Simulation summary

A sheet of indium(I) iodide (in-plane uniaxial ε = -0.5%, ⊥ shortest lattice translation) was studied in GLLB-SC (remark: doubtful), where its electron effective mass equals 0.25 m_e.
cubic CsPbBr3 [Pm-3m] (-0.75% biaxial strain in the (001) plane) was studied in GGA-PBE, where its electron effective mass equals 0.22 m_e.
InGa3Te4 [P3m1] was studied in PBE+D3(BJ) (remark: doubtful: the gap is so narrow that the bands may be inverted), where its electron effective mass equals 0.32 m_e.
Within GGA-PBEsol, Ba2 Hf1 O6 Pb1 [P4/mmm] is found to have an electron effective mass of 0.18 m_e.
Within GFN1-xTB (tight binding), C7 Si6 Sn1 [R3m] ((0001) plane strained biaxially by +3%) is found to have an electron effective mass of 0.67 m_e.
Within GFN1-xTB (tight binding), 6H-silicon carbide ((0001) plane strained biaxially by +2%) is found to have an electron effective mass of 0.62 m_e. Measurements on unstrained SiC (6H, P63mc) find an electron mass of 0.61 m_e.
Within PBE+D3, Li2 Na2 O1 Se1 [R3m] is found to have an electron effective mass of 0.31 m_e.
Within GGA-PBEsol, Li2NbAsO6 [R3] is found to have an electron effective mass of 1.11 m_e.
Al1 Fe1 O6 Sb2 [Pmm2] was studied in GGA-PBE (remark: not the ground state; doubtful), where its electron effective mass equals 2.02 m_e.
Li1 Na1 Nb2 O6 [R3] (under uniaxial strain of +3% in the [0001] direction) was studied in WC (remark: doubtful: the result may have an error that comes from the set-up or the analysis), where its electron effective mass equals 1.59 m_e.
NiCO3 [R-3c] (+2% uniaxial strain along [11-20], other dimensions held) was studied in GGA-PBEsol (remark: doubtful), where its electron effective mass equals 6.40 m_e.
Within LDA, Al2AsSb [R3m] is found to have an electron effective mass of 0.10 m_e.
Lu1 O7 Si2 Y1 [C2] was studied in r²SCAN, where its electron effective mass equals 0.49 m_e.
Within r²SCAN+D3(BJ), Hg1 Pb1 S2 [R3m] is found to have an electron effective mass of 0.24 m_e.
Within GGA-PBE, ordered Sn0.5Si0.5Se2 [C2] ((010) plane strained biaxially by -4.5%) is found to have an electron effective mass of 0.42 m_e.
Au1 F6 Sn1 Tl1 [P3m1] was studied in GGA-PBE (remark: doubtful), where its electron effective mass equals 1.84 m_e.